Computed values

r2SCAN gives a tetragonal Sc5Se4(110) slab in I4/m an E_vac − E_F of 3.0 eV.
PBEsol gives the (110) surface of Zr4PdCd in P4/mmm an E_vac − E_F of 3.9 eV.
r2SCAN predicts that an orthorhombic Nb3C2(102) slab in Fddd has an E_vac − E_F of 3.6 eV.
r2SCAN predicts that a cubic RhAuBe2(210) slab in Fm-3m has an E_vac − E_F of 4.7 eV.
r2SCAN predicts that an antiperovskite Ca3GeN(110) slab has an E_vac − E_F of 2.3 eV.
r2SCAN+rVV10 predicts that an orthorhombic Hf3AlO(010) slab in Cmcm has an E_vac − E_F of 3.6 eV.
r2SCAN gives the (112) surface of HfMoGe in Pnma an E_vac − E_F of 4.2 eV.
r2SCAN gives a tetragonal Cu4Au3Al(111) slab in P4/mmm an E_vac − E_F of 4.8 eV.
r2SCAN+rVV10 gives a tetragonal CaNi2As2(102) slab in I4/mmm (non-spin-polarized) an E_vac − E_F of 4.3 eV.
r2SCAN+rVV10 gives an orthorhombic YGa(010) slab in Cmcm an E_vac − E_F of 3.0 eV.
r2SCAN predicts that an orthorhombic Rh2Ge(001) slab in Pnma has an E_vac − E_F of 4.6 eV.
r2SCAN predicts that a cubic LaAg2Cd(211) slab in Fm-3m has an E_vac − E_F of 3.2 eV.
r2SCAN predicts that the (112) surface of Nb2NiSi2 in Immm (no spin) has an E_vac − E_F of 4.6 eV.
PBEsol gives an orthorhombic Sc3As2S(010) slab in Immm an E_vac − E_F of 3.5 eV.
r2SCAN+rVV10 gives a tetragonal In2BiSe(001) slab in I4_1/amd an E_vac − E_F of 4.3 eV.
r2SCAN+rVV10 gives a hexagonal ZrTiAl(11-24) slab in P6_3/mmc an E_vac − E_F of 3.9 eV.
r2SCAN predicts that the (001) surface of Y4In2O in P21/m has an E_vac − E_F of 3.6 eV.
r2SCAN gives the (170) surface of Ho2NiIn in Cmcm (no spin) an E_vac − E_F of 3.6 eV.
r2SCAN predicts that an orthorhombic WMoB(100) slab in Fmmm has an E_vac − E_F of 5.0 eV.
r2SCAN gives a rhombohedral La2Pt3Ge(20-25) slab in R-3m an E_vac − E_F of 3.0 eV.
r2SCAN gives a tetragonal ZrAuAl2(211) slab in P4/mmm an E_vac − E_F of 4.0 eV.
r2SCAN predicts that a tetragonal Hf4NiGa(100) slab in P4/mcc has an E_vac − E_F of 4.2 eV.
r2SCAN predicts that a tetragonal Ti2Be2Ga(310) slab in P4/mbm has an E_vac − E_F of 4.4 eV.
PBEsol predicts that a tetragonal La3Si(201) slab in P4_2/n has an E_vac − E_F of 2.8 eV.